- Ho4OsBr4 in C2/c, monoclinic: HSE06 (remark: 4f levels left out) computed electronic band gap 1.29 eV
- PX-phase lead(II) titanate: HSE06 computed electronic band gap 3.51 eV
- LaCrF7 in P21/c: HSE06 computed electronic band gap 3.16 eV
- Ca2Pt2Ge in C2/c: r2SCAN computed electronic band gap 0.00 eV
- Ba2PdPt3As4 in P-4m2, tetragonal: HSE06 computed electronic band gap 0.00 eV
- C21H21ClSn in R3, rhombohedral: HSE06 computed electronic band gap 4.46 eV
- RbCuPaTe4 in P21/m, monoclinic: HSE06 computed electronic band gap 0.00 eV
- C16H19CrS2 in P-1, triclinic: HSE06 computed electronic band gap 3.19 eV
- Rb2PuI6 in P-1, triclinic: HSE06 computed electronic band gap 1.48 eV
- lithium tetraiodoindate (LiInI4) in P21/c, monoclinic: HSE06 computed electronic band gap 3.19 eV
- NiPt2O6 in P-31m: r²SCAN+U computed electronic band gap 0.00 eV
- RbK3(TeO3)2 in P321, trigonal: HSE06 computed electronic band gap 4.64 eV